Formula & Space group & Case & Functional & Formation energy [eV] \\
\hline
Zr2TiMoC4 & R3m & neutral Mo-on-Ti antisite, 32-atom cell, from the pure elements & BEEF-vdW & 1.60 \\
intermetallic Fe$_{5}$Co$_{5}$PtNi & Imm2 & neutral cobalt vacancy (VCo) (site 2 of 5), 24-atom cell, from the pure elements & DFT (PBEsol) & 1.39 \\